DFT results

am-InGaZnO₄, O atom (bonded to 2 Ga and 1 Zn; to 1 In, 2 Ga and 1 Zn without the defect; 2.47 Å from the defect) at an O vacancy (charge +2; the missing O was bonded to 2 Ga and 1 Zn; nearest metals Ga at 2.3 Å, Zn at 2.4 Å, Ga at 2.4 Å, Ga at 3.1 Å and In at 3.5 Å) by r2SCAN (remark: such values missed their lab check; a learned potential made the glass) -> ¹⁷O quadrupolar coupling constant C_Q 4.18 MHz, EFG asymmetry parameter η 0.19